Q: What does HSE06 ΔSCF on r2SCAN+rVV10 geometries give for a surface N atom (bonded to 2 H and Si, and to Hf of the adsorbate; 0.1 Å above the adsorbate-free surface's top heavy atom) beside the adsorbed product of the step N-Hf(NMe2)3* + NH3 → N-Hf(NH2)(NMe2)2* + HNMe2 (earlier: Hf(NMe2)4 binds at N-H and loses NMe2 as HNMe2) on β-Si3N4(0001) with 6.0 NH2 and 6.0 NH per nm² (coverage 0.67 per nm²) (remark: its lab check passed, but had no case like this; the product may have lower forms)?
A: The E_B(N 1s) (adsorbate-free surface E_vac = 0, calibrated to one experimental line) is 402.67 eV and the N 1s BE shift from the substrate signal is 2.23 eV.

Q: What does HSE06 ΔSCF on r2SCAN+rVV10 geometries give for an N atom (in C4H12N2Sn, which has no bond to the surface; bonded to 2 C and Sn; one of 2 alike) of reacted Sn(NMe2)4 (split into C7H21N3Sn (with CH3 from the slab, with no bond to the surface) and C2H6N (on Si)) on (101)-oriented α-cristobalite SiO2 with 4.9 × 10¹⁴ surface Si-CH3 groups/cm² (coverage 0.61 × 10¹⁴ cm⁻²) (remark: its lab check passed, but had no case like this; other products may be lower)?
A: The E_B(N 1s) (adsorbate-free surface E_vac = 0, calibrated to one experimental line) is 402.02 eV.

Q: What does HSE06 ΔSCF on r2SCAN+rVV10 geometries give for an N atom (bonded to 2 H and N; accepting an H bond from O, donating an H bond to O) of intact adsorbed N2H4 on hydroxylated monoclinic HfO2(-111), with 2.3 terminal OH and 2.3 bridging OH per nm² (coverage 0.76 per nm²) (remark: its lab check passed, but had no case like this)?
A: The E_B(N 1s) (adsorbate-free surface E_vac = 0, calibrated to one experimental line) is 405.67 eV.

Task: estimate the RPBE ΔSCF on r2SCAN+rVV10 geometries result for a surface N atom (bonded to 5 Ti, and to C of the adsorbate; 0.1 Å below the adsorbate-free surface's top heavy atom) beside intact adsorbed CO2 on clean TiN(100) surface (coverage 0.86 × 10¹⁴ cm⁻²) (remark: its lab check passed, but had no case like this).
Answer: N 1s XPS peak position on a Fermi-referenced binding-energy scale calibrated with one measured line 397.80 eV and N 1s BE shift from the substrate signal 0.58 eV